DFT results

crystal	case	theory	remark	transition-state energy (relative to the separated reactants) [eV]	activation barrier (from the adsorbed state) [eV]
OH-terminated amorphous SiO2 (4.1 OH nm⁻²)	reaction O-H* + Hf(NMe2)4 → O-Hf(NMe2)3* + HNMe2 (Hf(NMe2)4 = tetrakis(dimethylamido)hafnium) at a full inhibitor layer of butyltrihydroxysilane (bound by Si(nBu)(OH)3 + H* → SiC4H11O2* + H2O; 2.8 per nm²), in-plane cell area 1.45 nm²	HSE06-D3(BJ)//r²SCAN+rVV10	not checked against measurements; an unconfirmed saddle; one patch of a glass that a learned potential made; the slab has a lower form	-0.36	0.94